DFT results

Compound & Space group & Method & Computed blueshift of the absorption onset from the bandgap [eV] & Photon energy hν at the 10 per micron onset of direct absorption [eV] & Absorption coefficient at 589 nm from direct transitions [per μm] & Ideal PCE at 0.5 μm absorber thickness (direct transitions only) [%] \\
\hline
CeVO₄Cl & C2/m & r²SCAN shifted to the HSE06 gap & 0.16 & 2.77 & 0.00 & 11.0 \\
LiAg3Mn2O6 & C2/m & r²SCAN+U shifted to the HSE06 gap & 0.53 & 2.84 & 0.00 & 9.5 \\
CsNaFe₂I₈ & P3̄ & r²SCAN+U+rVV10 shifted to the HSE06 gap & 0.08 & 2.54 & 0.00 & 13.8 \\
niobium oxide dichloride & C2/m & r²SCAN+rVV10 shifted to the HSE06 gap & 0.36 & 3.41 & 0.91 & 9.0 \\